{"compound": "interstitial O at the (113) twin boundary of C54-TiSi2", "system": "1.4 solutes/nm², a < b < c setting", "method": "r2SCAN meta-GGA", "minimum O–Si separation [Å]": 1.76, "minimum O–Ti separation [Å]": 1.98, "Q_Bader of solute O [e]": -1.52, "extra boundary-normal displacement of the grains compared with the clean boundary (positive = expansion) [Å]": 0.11}